Computed values

compound; space group; theory; result
MgZn7O8; P3m1; r2SCAN meta-GGA; "mean electronic relative permittivity 4.052; long-wavelength refractive index (mean over directions) 2.013"
CaHOBr; P63mc; HLE16; "mean electronic relative permittivity 2.689; long-wavelength refractive index (mean over directions) 1.640; birefringence (extraordinary less ordinary index) 0.005"